DFT results

CsCl-type LuCd (Pm$\bar{3}$m, cubic) | DFT (r2SCAN) | calculated electronic band gap: 0.0 eV
Ti3Co2Cu3 (P-62m), (10-10) surface, 11.2 Å film | r2SCAN+rVV10 | surface energy γ: 3.0 J m⁻²
Zn$_3$Al$_2$Sn$_3$N$_8$ (P$\bar{4}$, tetragonal), substitutional Ga impurity at the Al site (site 2 of 2), 1 in 4 | hybrid DFT (HSE06) | calculated widest band gap in the vicinity of the Fermi level: 1.686 eV | calculated energy of the lowest unoccupied state relative to the highest occupied state: 1.686 eV
ordered Co$_2$Si$_{0.5}$Ge$_{0.5}$ (Pmc2$_1$, orthorhombic), neutral Co antisite on the Si site, 24-atom cell, from the pure elements | DFT (PBEsol) | energy of formation: 2.2 eV
Co5Si (P4/mmm), (101) surface, 9.9 Å film | DFT (r2SCAN) | magnetic moment: 1.3 μB/atom
Fe$_5$Al$_4$Si (P4/mmm, tetragonal) | DFT (r2SCAN) (remark: doubtful: it relaxed to a cell whose proportions differ from the given one's by over 8%; without LO-TO splitting) | highest phonon wavenumber at q = 0 (without LO–TO splitting): 401 cm^-1
sodium antimony disulfide, slab model of the (001) surface, about 11 Å thick | HSEsol | calculated direct band gap: 0.802 eV
ordered Sr$_{0.5}$Ca$_{0.5}$O$_2$(010) (C2/m, monoclinic), 7.1 Å film | vdW-DF3-opt1 (remark: doubtful: it includes the strain energy of another functional's geometry) | surface energy γ: 0.8 J m⁻²
TiRh$_2$ (Cmmm, orthorhombic) | PET-OMAD-S (machine-learned potential) | formation enthalpy: -0.7 eV per atom
WNi2Co (Ama2) | hybrid DFT (HSE06) (remark: doubtful: the cells may be in different spin or electronic states, so their differences needn't come from the stated change) | formation enthalpy: 0.3 eV per atom
Ba2CaFeO6 (Fm-3m) | DFT (PBEsol) | mean atomic volume: 14 Å3/atom
CoGaB$_2$O$_6$ (R$\bar{3}$, rhombohedral), substitutional Sn impurity at the Ga site, 1 in 4 | DD-r2SCANH (remark: doubtful) | calculated widest band gap in the vicinity of the Fermi level: 1.047 eV